Computed values

DFT-PBEsol gives Sn3 cluster on Ir(111) (lowest form found, unreacted with the surface) (remark: the same calculation in r2SCAN+rVV10 missed its lab check) a binding energy per atom against isolated adatoms (positive if bound) of 0.06 eV and an energy to detach one atom as an isolated adatom of 0.07 eV. TASK on r2SCAN+rVV10 geometries gives a shorted capacitor of wurtzite Al0.67Sc0.33N (0001) on Pt(111) and under Zr-ended ZrN(111) (8 cation planes thick, ordered alloy with zigzag chains of the rarer cation, fcc Pt and rock-salt ZrN strained to fit the film, abrupt single-domain model, polarized away from the top interface) (remark: the same calculation in HSE06 missed its lab check) an electron barrier (interface that the polarization points away from) of 1.28 eV, an electron barrier (interface that the polarization points toward) of 2.75 eV, a hole barrier (interface that the polarization points away from) of 2.76 eV and a hole barrier (interface that the polarization points toward) of 1.29 eV. rev-vdW-DF2 gives the band of the symmetric C-H stretch of CH2 bonded to C and N (mixed with the symmetric C-H stretch of CH3 bonded to C; one mode per cell) at the reacting site after the step O-H* + SiMe3(NEt2) → O-SiMe2(NEt2)* + CH4 on α-cristobalite SiO2(101) with 4.9 single silanols per nm² (1.6 nm² cell) (remark: such values missed their lab check in r2SCAN+rVV10; the product may have lower forms) a harmonic wavenumber of 2951 cm-1. LAK on r2SCAN geometries predicts that a Ga atom (bonded to 5 O; 2.95 Å from the defect) at an O vacancy with two H 3.9 and 4.1 Å away (charge 0; as two H on metals; the missing O was bonded to 3 Ga; the metals nearest to the vacant site are Ga at 2.1 Å, Ga at 2.1 Å, Ga at 2.8 Å, Ga at 2.9 Å and Ga at 2.9 Å) in a-InGaO (In:Ga = 1:5) (remark: such values missed their lab check; a learned potential made the glass; includes a lasting rearrangement of the glass) has a quadrupole coupling C_Q of ⁷¹Ga of 10.6 MHz. r2SCAN on HSE06 geometries gives the N_O-Li_Mg complex in MgO (magnesium monoxide) (charge +3, spin 1/2, about Cs symmetry, nucleus: Mg with 6 O at 1.97 to 2.15 Å and 1 N at 2.46 Å, 2.46 Å from the atom with the most spin) (remark: the isotropic part lacks core polarization) an isotropic ²⁵Mg hyperfine coupling a of -1.82 MHz and an axial ²⁵Mg hyperfine coupling b (A∥ = a + 2b) of -0.39 MHz. RPBE//rev-vdW-DF2 gives the dissociation step Co(CH2CHCH2)(CO)3(ad) → Co(CO)3(ad) + CH2CHCH2(ad) on Co/Si-terminated CoSi(100) precovered with 14.1 × 10¹⁴ Si atoms/cm² (1.56 nm² cell) (remark: the surface itself rearranges; the barrier may be far too high, as the path may not begin at the reactant's lowest pose; DFT didn't follow the whole path; the reactant is unbound in this method, so this means little) an activation barrier from the adsorbed reactant of 0.73 eV. r2SCAN-D4//ωB97X-D3(BJ) predicts that the reactant complex of the gas-phase abstraction MoHCp(CO)3 + Cl → MoCp(CO)3 + HCl (doublet) (remark: not checked against measurements) has an enthalpy at 298 K relative to the separated reactants of -113.0 kJ/mol. DFT-PBEsol gives the band of the O-H stretch of hydrogen-bonded OH bonded to two Al (the lower in wavenumber of 2 such; one mode per cell) at the reacting site before the step O-SiMe3* + AlMe3 → O-AlMe2* + SiMe4 (earlier: SiMe3(NMe2) binds at O-H and loses NMe2 as HNMe2) on OH-terminated α-Al2O3(0001) with 15.3 bridging OH nm⁻² (1.4 nm² cell) (remark: such values missed their lab check in r2SCAN+rVV10) a harmonic wavenumber of 3423 cm-1. r2SCAN on r2SCAN+rVV10 geometries gives a freestanding (010)-oriented Hf0.5Zr0.5O2 thin film 6 cation layers thick, cut from the ferroelectric orthorhombic Pca2_1 phase (polar axis c, Hf and Zr in alternate planes, with 3 H2O taken up on each face per 27 Å² cell) (remark: not checked against measurements) an energy relative to the bulk monoclinic (P21/c) phase and free H2O at 0 K of -88.5 meV per cation. PBEsol on r2SCAN+rVV10 geometries gives a free-standing (001) film of 6 cation layers cut from polar orthorhombic (Pca21) ZrO2 (polar axis c, 1×2 cell, with 2 × (OH⁻ added on the positive face and H⁺ added on the negative face), doped with 2 Ga for Zr and 1 O vacancy per 53 Å² cell, dopants in the outermost cation layer at the polarization's positive face) (remark: not checked against measurements; includes a lasting rearrangement of the host) a solution energy (taking up β-Ga2O3 and giving off monoclinic ZrO2) of 0.141 eV per Ga. r2SCAN-D4//rev-vdW-DF2 predicts that solid Mn(C6H5O)(CO)3 (C6H5O has SMILES [O-]C=C1C=CC=C1) (molecular crystal, space group P21/c, 4 formula units per primitive cell) (remark: the same calculation in rev-vdW-DF2 missed its lab check on differences between like compounds; melting and decomposition are ignored; this method overstates metal-organics' vapor pressures, on average over tenfold) has a log10 of the vapor pressure in Pa (25 °C) of 0.3, a log10 of the vapor pressure in Pa (75 °C) of 2.6, a log10 of the vapor pressure in Pa (125 °C) of 4.3 and a sublimation temperature at a vapor pressure of 1 Torr of 336 K. DFT (r2SCAN) gives densified a-SiO2 with one extra In atom (charge 0, mean over cells' lowest sites) (remark: not checked against measurements; the glass is a bond-switching model) a solution energy (against bulk In) of 2.48 eV and a solution energy (against a free In atom) of 0.08 eV. HSE06 on r2SCAN geometries predicts that crystalline ZnSe (F-43m) containing 6.25 Ga_Zn impurities per hundred Zn sites (1.4×10²¹ cm⁻³) (periodic array of neutral dopants, at the undoped r2SCAN lattice, no spin-orbit coupling) (remark: not checked against measurements; unreliable, as the coarse k-mesh may polarize the carriers falsely; its carriers are neither clearly free nor bound) has a magnetic moment per dopant of 1 μB, a magnetic moment on Ga of 0.28 μB and a magnetic moment on Ga's neighbors of 0.34 μB. LAK + defect scattering theory predicts that the Va_Li-C_i complex in Al3Li in Pm-3m, No. 221 (remark: not checked against measurements; probably only metastable against splitting into two defects) has a residual resistivity in the dilute limit of 11.3 μΩ cm per at.%. optB86b-vdW on r2SCAN geometries predicts that interstitial silver diffusion in NbSi2 (niobium disilicide) in P6222, No. 180 (remark: not checked against measurements) has a migration barrier (in all three dimensions) of 0.73 eV and a solution energy at the highest saddle (against bulk Ag) of 5.47 eV. RPBE on rescaled r2SCAN geometries gives the bound Ar–vacancy pair, with the vacancy on the Co site, in CoSi2 (cobalt disilicide) in Fm-3m, No. 225 (Ar next to 8 Si) (remark: not checked against measurements) a binding energy of interstitial Ar to the vacancy (positive if they attract, without zero-point energy) of 1.49 eV and a binding energy of interstitial Ar to the vacancy (positive if they attract, with zero-point energy from r2SCAN) of 1.48 eV. DD-PBE0 on HSE06 geometries predicts that the Mg_B-C_B complex in BN (boron nitride) in F-43m, No. 216 (charge +1, spin 1/2, about Cs symmetry, nucleus: N with 3 B at 1.50 to 1.51 Å and 1 Mg at 1.83 Å, 3.02 Å from the atom with the most spin, mean of 2 alike) has an isotropic ¹⁴N hyperfine coupling a of 1.39 MHz, an axial ¹⁴N hyperfine coupling b (A∥ = a + 2b) of 2.43 MHz, a quadrupole coupling eQVzz/h of ¹⁴N of -3.06 MHz and a net spin on the atom (in its Voronoi cell) of 0.039 electrons. ωB97X-D3(BJ) gives the transition state of the gas-phase oxidative addition Rh(C2H4)2(acac) + HBr → RhH(C2H4)2(acac)Br (singlet path; acac: acetylacetonate) a magnitude of the imaginary frequency of 471 cm-1 and a total Hirshfeld charge on the first reactant's atoms of 0.23 e. DFT-PBEsol predicts that non-polar orthorhombic (Pbcn) HfO2 with Al on 12.5% of the cation sites and Mo on 6.25% of the cation sites (stress-free, one quasi-random Hf26Al4Mo2O64 cell) (remark: not checked against measurements) has a theoretical band gap (counting any defect levels) of 1.98 eV. r2SCAN+rVV10//rev-vdW-DF2 predicts that the reaction Ti(cyclo[CCHCHCHCH])(CH3)2(Cp)* → Ti(CH3)2(Cp)* + cyclo[CCHCHCHCH]* on Si-terminated TiSi(210) (axes b < c < a) (remark: the same calculation in rev-vdW-DF2 missed its lab check; an adsorbate's ring lies on the surface, and has nearly left its metal) has an activation barrier from the adsorbed reactant of 1.01 eV. HSE06-D3(BJ)//r2SCAN+rVV10 predicts that the reaction O-H* + HfCl4 → O-HfCl3* + HCl (first ligand exchange) on hydroxylated m-HfO2(-111) (2.3 terminal OH, 2.3 bridging OH and 2.3 H2O nm⁻²) (1.31 nm² cell) (remark: other bonds change too) has a theoretical gap of the thin slab with its surface states (after the step, with any gaseous product gone) of 5.70 eV, a highest occupied level of the slab (after the step, with any gaseous product gone, relative to vacuum) of -8.14 eV and a lowest unoccupied level of the slab (after the step, with any gaseous product gone, relative to vacuum) of -2.44 eV. HSE06 on r2SCAN geometries gives a Ga atom (bonded to 4 O; 2.69 Å from the defect) at interstitial H (charge -1; as a hydroxyl; nearest metals Ga at 2.3 Å, Ga at 2.4 Å, Ga at 2.6 Å, Ga at 2.7 Å and Ga at 2.8 Å) in In-Ga-Zn oxide (amorphous, 1:4:1 metal atomic ratio) (remark: such values missed their lab check; a learned potential made the glass; metals trap two of the electrons, and in HSE06 such forms are almost never as stable as charge +1; includes a lasting rearrangement of the glass) a quadrupole coupling C_Q of ⁷¹Ga of 19.0 MHz. hybrid DFT (HSE06) gives Mg on Sc's site next to a vacancy of Sc in cubic Sc2O3 in Ia-3 (in its lowest form at each charge) (remark: the spin is unsure; the supercell may bias an open shell's anisotropy; its two charges lie on unlike sites or axes; not checked against measurements) a transition level above the valence band top at a hydrostatic volume change of -1.5% (0/-1) of 1.393 eV, a transition level above the valence band top at a hydrostatic volume change of +1.5% (0/-1) of 1.394 eV, a transition level above the valence band top at -2% biaxial strain in the (001) plane in the most favourable orientation (0/-1) of 1.286 eV, a transition level above the valence band top at +2% biaxial strain in the (001) plane in the most favourable orientation (0/-1) of 1.278 eV, a transition level above the valence band top at -1% strain under uniaxial stress along [110] in the most favourable orientation (0/-1) of 1.373 eV and a transition level above the valence band top at +1% strain under uniaxial stress along [110] in the most favourable orientation (0/-1) of 1.384 eV. hybrid DFT (HSE06) gives a near-interface Si vacancy in SiO2/Si0.5Ge0.5(001) with the Si0.5Ge0.5 strained to match Si (0.9 Å into the Si0.5Ge0.5 from interface 1, at a site bonded to 1 Ge + 2 O + 1 Si) (remark: one site in one model; one charge is only metastable; the defect moves or rebonds away from this site; this method missed its lab check; includes rebonding) a vertical level above valence band of Si0.5Ge0.5 (charge -2 to -1) of 0.19 eV, a relaxation energy after the vertical transition (charge -2 to -1) of 1.60 eV and a mass-weighted displacement ΔQ between the charge states (-1/-2) of 12.3 amu^½ Å.